Computed values

TiI₄→SiCl₄→H₂ thermal ALD of TiSi₂ on Si/Ti-terminated C54 TiSi₂(131) (a < b < c), doses: 10 Pa for 2 s then 100 Pa for 10 s then 100 Pa for 10 s, with 5 s purges
functional: a mean-field microkinetic model on rev-vdW-DF2 (worse than guessing on published processes)
remark: this model missed its lab check; some by-products' volatility is assumed; whether it grows is reversed if a metal atom can join or leave the film with one halogen; by-products leave only because the model's crowding weakens their binding; self-limited growth, off the film's composition
net Si atom uptake per ALD cycle at 400 °C: 0.19 atoms/nm²
net Ti atom uptake per ALD cycle at 400 °C: 0.18 atoms/nm²

thermal ALD of TiSi on Si-terminated TiSi(210) (axes b < c < a) from Ti(C₆H₆)₂, then SiH₄, then H₂, doses: 10 Pa for 2 s then 100 Pa for 10 s then 100 Pa for 10 s, with 5 s purges
functional: a mean-field microkinetic model on RPBE//rev-vdW-DF2 (worse than guessing on published processes)
remark: this model missed its lab check; the model has no sink for the precursor's carbon, so any that stays limits growth; no growth of TiSi; that may be false, as this functional puts deposition too far uphill
net Si atom uptake per ALD cycle at 100 °C: 0.00 atoms/nm²
net Ti atom uptake per ALD cycle at 100 °C: 0.00 atoms/nm²
net Si atom uptake per ALD cycle at 200 °C: 0.00 atoms/nm²
net Ti atom uptake per ALD cycle at 200 °C: 0.00 atoms/nm²
net Si atom uptake per ALD cycle at 300 °C: 0.00 atoms/nm²
net Ti atom uptake per ALD cycle at 300 °C: 0.00 atoms/nm²